- monoclinic Ta<sub>5</sub>Cr in C2/m, +2% [001] uniaxial strain, lateral dimensions fixed: r2SCAN meta-GGA (remark: without LO-TO splitting) highest-frequency Γ mode without LO–TO splitting 229 cm-1
- FeC2N2S2 in C2/m, +1.5% uniaxial strain along [100]: HSE06 hybrid DFT (remark: not the ground state) magnetization M 0.57 μ_B/atom
- Hf2TiGeO8 in C222, on the lattice of Hf2SnGeO8: DFT (PBEsol) (remark: without LO-TO splitting) highest-frequency Γ mode without LO–TO splitting 787 cm-1
- SrBaS2O8 in R-3, lattice parameters set to BaSrSe2O8 values: HSE06 hybrid DFT calculated E<sub>g</sub> (direct) 7.340 eV
- trigonal In<sub>4</sub>Al<sub>2</sub>N<sub>5</sub>Sb in P3m1: optB88-vdW (remark: doubtful) DOS within ~0.4 eV of E<sub>F</sub> 0.136 states/eV per atom
- tetragonal Ta<sub>7</sub>Pt in I4/mmm, uniaxial [100] strain of -1%: PET-MAD-S 1.6 (machine-learned potential) mean atomic volume 17.5 Å^3/atom
- rhombohedral PbMgS<sub>2</sub> in R-3m: PBEsol0 calculated energy band gap 1.93 eV
- hexagonal CsBeAs in P-6m2: revPBE0 calculated energy band gap 2.12 eV
- orthorhombic indium orthoniobate (InNbO<sub>4</sub>) in Cmmm: r2SCAN meta-GGA calculated E<sub>g</sub> (direct) 2.503 eV
- rhombohedral NiPtBr<sub>6</sub> in R-3: r2SCAN meta-GGA (remark: not the ground state) density ρ 6.112 g/cc, mean NN distance 2.514 Å, a-axis length 6.334 Å, c-axis length 17.20 Å, average distance from the Br site to its 2 nearest neighbors 2.531 Å
- tetragonal RuRh<sub>2</sub>Pt in I-4m2: r2SCAN meta-GGA lowest zone-centre optic mode frequency (negative when imaginary) 159.2 cm-1
- orthorhombic ZrFe<sub>3</sub>Co<sub>2</sub> in Imm2: MACE-MPA-0 (machine-learned potential) θ<sub>D</sub>^el 412.6 K
- MgSc2SnO6 in R3, at 12 GPa: SCAN+rVV10 mean atomic volume 10.8 Å^3/atom
- monoclinic MgGaAlSe<sub>2</sub>Te<sub>2</sub> in C2: HISS calculated E<sub>g</sub> (direct) 2.797 eV
- rhombohedral HgAl<sub>4</sub>As<sub>4</sub>S in R3m: MACE-MPA-0 (machine-learned potential) G<sub>H</sub> 28.47 GPa, E<sub>Hill</sub> 75.47 GPa, C<sub>11</sub> 115.3 GPa, C<sub>12</sub> 51.50 GPa, C<sub>13</sub> 46.59 GPa, C<sub>33</sub> 129.1 GPa
- tetragonal KInCl<sub>4</sub> in I-4: HSE06 hybrid DFT (remark: doubtful: it relaxed to a cell whose proportions differ from the given one's by over 8%) calculated energy band gap 5.35 eV
- tetragonal silver tetrathiotungstate (Ag<sub>2</sub>WS<sub>4</sub>) in I-42m: rVV10 ω<sub>max</sub>(Γ) of the simulation cell 426.5 cm-1
- hexagonal close-packed elemental ruthenium, +2% [1-100] uniaxial strain, lateral dimensions fixed: PET-MAD-S 1.6 (machine-learned potential) lowest zone-centre optic mode frequency (negative when imaginary) 183.1 cm-1
- cubic TaNi<sub>2</sub>Al in Fm-3m, with the lattice vectors of TaNi<sub>2</sub>Ga: r2SCAN meta-GGA DOS within ~0.2 eV of E<sub>F</sub> 0.536 states/eV per atom, average v<sub>F</sub> 3.778 10⁵ m/s, maximum atom-resolved spin moment 0.000 μB
- tetragonal YZr<sub>2</sub>N<sub>3</sub> in I4/mmm: PET-MAD-S 1.6 (machine-learned potential) formation enthalpy -1.97 eV atom⁻¹
- tetragonal Ti<sub>4</sub>GaGe in P4/mmm, with the lattice vectors of V<sub>4</sub>GaGe: DFT-LDA calculated energy band gap 0.00 eV
- trigonal CsPbTlCl<sub>6</sub> in P312, -1% isotropic strain within the (11-20) plane: DFT-LDA (remark: doubtful: it relaxed to a cell whose proportions differ from the given one's by over 8%) calculated energy band gap 1.65 eV
- tetragonal Al<sub>2</sub>BP<sub>3</sub> in I-4m2: PET-OMat-S (machine-learned potential) κ<sub>l</sub>,avg (300 K) 45.55 W/m·K, 300 K lattice thermal conductivity (LTC) transverse to the c axis 49.24 W/m·K, direction-averaged lattice contribution to the thermal conductivity at 300 K with every element isotopically pure 45.91 W/m·K
- Cs2Rb2BeAsP in R3m: r2SCAN+D4 calculated energy band gap 1.18 eV
- tetragonal Ca<sub>2</sub>IrNiO<sub>6</sub> in I4/m: HSE06 hybrid DFT (remark: doubtful: the run may have ended in a false, metastable or unconverged electronic or spin state) calculated energy band gap 0.49 eV
- Y4N2Br3Cl3 in Cm: r2SCAN+D3(BJ)-ATM mean atomic volume 24.2 Å^3/atom
- 4H-stannic sulfide in P6<sub>3</sub>mc: r2SCAN+D3(BJ) a-axis length 3.658 Å, c-axis length 11.89 Å, density ρ 4.405 g/cc, mean NN distance 2.568 Å, shortest Sn–neighbor distance in the first coordination shell 2.568 Å, longest center-to-vertex distance in the Sn coordination polyhedron 2.569 Å [measured: a = 3.65, c = 11.8 Å (berndtite-4H); SnS2 (hexagonal, P-3m1): density = 4.5 g/cm³]
- orthorhombic InGa<sub>2</sub>P<sub>2</sub>Sb in Imm2, uniaxial [010] strain of -0.75%: MS2 mean atomic volume 24.4 Å^3/atom
- monoclinic TaSnSi<sub>2</sub>CGe<sub>3</sub> in Cm: r2SCAN meta-GGA (remark: without LO-TO splitting) highest-frequency Γ mode without LO–TO splitting 789 cm-1
- rhombohedral GeSn<sub>5</sub>C<sub>2</sub> in R3m: r2SCAN meta-GGA mean atomic volume 22.3 Å^3/atom
- trigonal Sn<sub>3</sub>S<sub>5</sub>Te in P31m: rVV10 (remark: without LO-TO splitting) highest-frequency Γ mode without LO–TO splitting 293 cm-1
- cubic Ni<sub>3</sub>PtN in Pm-3m: DFT (PBEsol) mean atomic volume 10.5 Å^3/atom